third TS of the aqueous Si(OH)3-OSi(OSiH3)3 + HF reaction (Si-O bond-breaking pathway, cluster model of SiO2), 3 further explicit waters, etchant at 1 mol/L, associative path; at this point: Si-O breaks and H transfer / B3LYP-D4/C-PCM / length of the Si–O bond to the leaving group: 1.920 angstrom / imaginary frequency magnitude: 557 cm⁻¹
the product complex of the gas-phase reaction Si(CH3)3(NHSi(CH3)3) + HOSiH2OSiH2OH → Si(CH3)3(OSiH2OSiH2OH) + Si(CH3)3(NH2), singlet; path: proton relay through the neighboring OH; second reactant: a molecular model of a pair of neighbouring silanols; surface modeled: silica / ωB97X-D3(BJ) / separation of the silicon and oxygen atoms between which the reaction forms a bond: 1.67 angstrom / silicon-oxygen bond order from Mayer analysis for the bond that the reaction forms: 1.01 / separation of the hydrogen and nitrogen atoms between which the reaction forms a bond: 1.01 angstrom / hydrogen-nitrogen bond order from Mayer analysis for the bond that the reaction forms: 0.94 / separation of the hydrogen and oxygen atoms between which the reaction forms a bond: 0.99 angstrom / hydrogen-oxygen bond order from Mayer analysis for the bond that the reaction forms: 0.85
fourth transition state in the aqueous cleavage of the Si-O bond of Si(OH)3-OGa(OH)2(H2O) (a cluster model of a silicate of Ga) by water (helped by H3PO4), 3 further explicit waters, etchant at 1 mol/L, associative path; at this point: Si-O breaks / B3LYP-D4/C-PCM / length of the Si–O bond to the leaving group: 2.300 angstrom / imaginary frequency magnitude: 151 cm⁻¹
first intermediate in the aqueous cleavage of the Si-O bond of SiF2-O in the ring SiF2O(SiH2O)4 (a cluster model of SiO2) by water, 3 further explicit waters, in pure water, associative path; at this point: adduct / B3LYP-D4/C-PCM / length of the Si–O bond to the leaving group: 1.645 angstrom
gas-phase reaction SiCl3(CH2CH2CH3) + Si(OOH)(OSiH3)3 → Si(OSiH3)3(OOSiCl2(CH2CH2CH3)) + HCl, second reactant: a molecular model of a hydroperoxide; surface modeled: silica / ωB97X-D3(BJ) / distance between the newly bonded Si and O atoms in the first product: 1.67 angstrom / Mayer's bond order for the new silicon-oxygen bond in the first-listed product: 1.06 / Hirshfeld charge q(Si) at the first product's reaction site: 0.41 e / new H–Cl bond length in the second product: 1.28 angstrom / Mayer bond order of the new H-Cl bond in the second product: 0.99
transition state in the aqueous cleavage of the Si-O bond of Si(CH3)3-OSiH3 (a cluster model of a low-k organosilicate) by water, 3 further explicit waters, in pure water, direct path with no adduct; at this point: Si-O forms, Si-O breaks and 4 H transfers / B3LYP-D4/C-PCM / length of the Si–O bond to the leaving group: 3.004 angstrom / imaginary frequency magnitude: 77 cm⁻¹ / d(Si–O) of the forming bond: 1.819 angstrom / entering group–reaction centre–leaving group angle: 167 degrees
the third transition state in the aqueous cleavage of the Si-O bond of Si(OSiH3)2Cl-OSiH3 (a cluster model of SiO2) by water, 3 further explicit waters, in pure water, associative path; at this point: H transfer / B3LYP-D4/C-PCM / length of the Si–O bond to the leaving group: 1.858 angstrom / imaginary frequency magnitude: 536 cm⁻¹
fourth transition state in the aqueous cleavage of the Si-O bond of Si(OH)2-O in the ring Si(OH)2O(Si(OH)2O)3 (a cluster model of SiO2) by water, 3 further explicit waters, in pure water, associative path; at this point: Si-O breaks / B3LYP-D4/C-PCM / length of the Si–O bond to the leaving group: 2.198 angstrom / imaginary frequency magnitude: 87 cm⁻¹
third transition state in the aqueous cleavage of the Si-O bond of SiF2-O in the ring SiF2O(SiH2O)2 (a cluster model of strained SiO2) by water (helped by H3PO4), 3 further explicit waters, etchant at 1 mol/L, associative path; at this point: Si-O breaks and H transfer / B3LYP-D4/C-PCM / length of the Si–O bond to the leaving group: 1.881 angstrom / imaginary frequency magnitude: 664 cm⁻¹
intermediate in the aqueous cleavage of the Si-O bond of Si(CH3)3-OSiH3 (a cluster model of a low-k organosilicate) by H2O2 (keeping its O-O bond), 3 further explicit waters, etchant at 1 mol/L, associative path; at this point: adduct / B3LYP-D4/C-PCM / length of the Si–O bond to the leaving group: 1.872 angstrom
gas-phase reaction Si(CH3)2(N(CH3)2)2 + Si(OH)(OSiH3)3 → Si(OH)(CH3)2(N(CH3)2) + Si(OSiH3)3(N(CH3)2), second reactant: a molecular model of a lone silanol; surface modeled: silica / ωB97X-D3(BJ) / distance between the newly bonded Si and O atoms in the first product: 1.66 angstrom / Mayer's bond order for the new silicon-oxygen bond in the first-listed product: 1.20 / q_Hirshfeld(Si) in product 1: 0.45 e / new Si–N bond length in the second product: 1.69 angstrom / Mayer bond order of the new Si-N bond in the second product: 1.21 / reaction-site Si charge in product 2 (Hirshfeld partitioning): 0.57 e
first transition state (TS1) for HF2⁻ attack on Si(OH)3-OSi(OH)3 (a cluster representing SiO2) leading to Si–O bond rupture in water, no further explicit waters, etchant at 1 mol/L, associative path; at this point: Si-F forms / B3LYP-D4/C-PCM / length of the Si–O bond to the leaving group: 1.672 angstrom / imaginary frequency magnitude: 134 cm⁻¹ / d(Si–F) of the forming bond: 2.157 angstrom / entering group–reaction centre–leaving group angle: 179 degrees
entrance-channel complex of the gas-phase Si(CH3)3(OCH3) + Si(OH)(OSiH3)3 → Si(OH)(CH3)3 + Si(OCH3)(OSiH3)3 reaction, singlet; second reactant: a molecular model of a lone silanol; surface modeled: silica / ωB97X-D3(BJ) / Si-O distance (shorter bond that the reaction breaks): 1.62 Å / Si-O Mayer bond order (shorter bond that the reaction breaks): 1.37 / Si-O distance (longer bond that the reaction breaks): 1.68 Å / Si-O Mayer bond order (longer bond that the reaction breaks): 0.98 / silicon–oxygen distance of the shorter bond formed during the reaction: 3.52 angstrom / silicon–oxygen Mayer bond order for the shorter bond formed during the reaction: 0.00
the second intermediate in the aqueous cleavage of the Si-O bond of Si(OH)3-OH by NH3, 3 further explicit waters, etchant at 1 mol/L, associative path; at this point: adduct / B3LYP-D4/C-PCM / length of the Si–O bond to the leaving group: 1.904 angstrom / Si–N distance to the incoming group: 1.932 angstrom / ∠(new bond, bond to LG): 176 degrees
first transition state (TS1) for OH⁻ attack on Si(OH)2F-OSi(OH)3 (a cluster representing SiO2) leading to Si–O bond rupture in water, 1 further explicit water, etchant at 1 mol/L, associative path; at this point: Si-O forms and H transfer / B3LYP-D4/C-PCM / length of the Si–O bond to the leaving group: 1.627 angstrom / imaginary frequency magnitude: 139 cm⁻¹ / d(Si–O) of the forming bond: 2.208 angstrom / entering group–reaction centre–leaving group angle: 87 degrees
first transition state in the aqueous cleavage of the Si-O bond of Si((CH2)3NH2)(OH)2-OSiH3 (a cluster model of a low-k film or a silane's monolayer) by OH⁻, 3 further explicit waters, etchant at 1 mol/L, associative path; at this point: Si-O forms / B3LYP-D4/C-PCM / length of the Si–O bond to the leaving group: 1.686 angstrom / imaginary frequency magnitude: 178 cm⁻¹ / d(Si–O) of the forming bond: 2.380 angstrom / entering group–reaction centre–leaving group angle: 174 degrees
second saddle point along the reaction path for Si–O bond rupture by NH3 in water-solvated SiF3-OSi(OH)3 (cluster model for SiO2), 3 further explicit waters, etchant at 1 mol/L, associative path; at this point: Si-O forms / B3LYP-D4/C-PCM / length of the Si–O bond to the leaving group: 1.669 angstrom / imaginary frequency magnitude: 86 cm⁻¹ / d(Si–O) of the forming bond: 2.709 angstrom / entering group–reaction centre–leaving group angle: 77 degrees